DFT results

## ferroelectric orthorhombic HfO₂, Ti_Hf–V_O, charge -2, spin 1, on the O site with 4 Hf at a mean 2.18 Å, about C1 symmetry, nucleus: Hf with 6 O at 2.06 to 2.32 Å, 3.32 Å from the atom with the most spin
PBEsol on HSE06 geometries results
remark: the electron may be partly the host's own
atomic spin population (Voronoi partitioning): 0.058 electrons

## β-SiC, Pt_Si, 3C polytype, charge 0, spin 1, about Cs symmetry, nucleus: Si with 4 C at 1.84 to 1.88 Å, 3.13 Å from the atom with the most spin
DD-PBE0 on HSE06 geometries results
remark: the ground state is unsure
atomic spin population (Voronoi partitioning): 0.026 electrons

## HfSiO₄ in I4₁/amd, no. 141, F_O–Ti_Hf, charge 0, spin 1/2, about Cs symmetry, nucleus: Ti with 7 O at 2.01 to 2.33 Å, part of the defect and with the most spin
DD-PBE0 on HSE06 geometries results
atomic spin population (Voronoi partitioning): 0.924 electrons

## low quartz (SiO₂), Ga_Si–Mg_Si, charge 0, spin 1/2, about C1 symmetry, nucleus: Si with 4 O at 1.58 to 1.72 Å, 2.42 Å from the atom with the most spin
PBEsol on HSE06 geometries results
atomic spin population (Voronoi partitioning): 0.004 electrons

## hexagonal La2O3 in P-3m1, N on O's site next to Sr on La's site, charge +3, spin 1/2, on the O site with 4 La at a mean 2.39 Å, about C1 symmetry, nucleus: Sr with 7 O at 2.42 to 2.86 Å and 1 N at 2.66 Å, part of the defect, 2.66 Å from the atom with the most spin
r2SCAN on HSE06 geometries results
atomic spin population (Voronoi partitioning): 0.000 electrons

## HfZrO₄ in Pc, no. 7, Y_Hf–Hᵢ, polar orthorhombic phase, Hf and Zr in alternate (001) planes, charge -1, spin 1/2, about C1 symmetry, nucleus: Hf with 7 O at 2.06 to 2.20 Å, 3.38 Å from the atom with the most spin
hybrid DFT (HSE06) results
remark: this charge is never the stable one
atomic spin population (Voronoi partitioning): 0.041 electrons
integrated p spin density inside the atomic PAW sphere: 0.001 electrons
d-orbital spin population in the atom's PAW sphere: 0.036 electrons

## monoclinic ZrO₂ in P2₁/c, no. 14, Al_Zr–Cl_O, charge -1, spin 1/2, on the O site with 3 Zr at a mean 2.09 Å, about C1 symmetry, nucleus: Zr with 7 O at 2.05 to 2.31 Å, 5.65 Å from the atom with the most spin
hybrid DFT (HSE06) results
atomic spin population (Voronoi partitioning): 0.007 electrons
l = 0 projected spin population in the atom's PAW sphere: 0.002 electrons
d-orbital spin population in the atom's PAW sphere: 0.005 electrons

## diamond cubic Si in Fd-3m, no. 227, Pt_Si–Se_Si, charge 0, spin 1, about C3v symmetry, nucleus: Si with 1 Pt at 2.32 Å and 3 Si at 2.34 to 2.36 Å, 2.32 Å from the atom with the most spin, mean of 3 alike
r2SCAN on HSE06 geometries results
remark: the ground state is unsure; sensitive to the k-mesh
atomic spin population (Voronoi partitioning): 0.202 electrons

## cubic Y2O3 in Ia-3, Hf on Y's site, charge 0, spin 1/2, on the Y site with 6 O at a mean 2.28 Å, about C1 symmetry, nucleus: Y with 6 O at 2.27 to 2.36 Å, 3.82 Å from the atom with the most spin
hybrid DFT (HSE06) results
atomic spin population (Voronoi partitioning): 0.120 electrons
l = 0 projected spin population in the atom's PAW sphere: 0.007 electrons
integrated p spin density inside the atomic PAW sphere: 0.013 electrons
d-orbital spin population in the atom's PAW sphere: 0.063 electrons
f component of the site's PAW-sphere spin magnetisation: 0.002 electrons

## wurtzite GaN in P6₃mc, no. 186, Mg_Ga–P_N, charge 0, spin 1/2, about C3v symmetry, nucleus: Ga with 3 N at 1.92 to 1.95 Å and 1 P at 2.23 Å, 2.23 Å from the atom with the most spin, mean of 3 alike
r2SCAN on HSE06 geometries results
atomic spin population (Voronoi partitioning): 0.007 electrons

## diamond-cubic Ge in Fd-3m, no. 227, Cu_Ge, at the measured lattice, charge -1, spin 1, about C3v symmetry, nucleus: Ge with 4 Ge at 2.44 to 2.45 Å, 3.96 Å from the atom with the most spin, mean of 3 alike
r2SCAN on HSE06 geometries results
remark: the ground state is unsure; probably depends on the cell's size; sensitive to the k-mesh
atomic spin population (Voronoi partitioning): 0.020 electrons

## rutile SnO₂, In_Sn, charge 0, spin 1/2, about Cs symmetry, nucleus: Sn with 6 O at 2.06 to 2.08 Å, 3.69 Å from the atom with the most spin
r2SCAN on HSE06 geometries results
atomic spin population (Voronoi partitioning): -0.001 electrons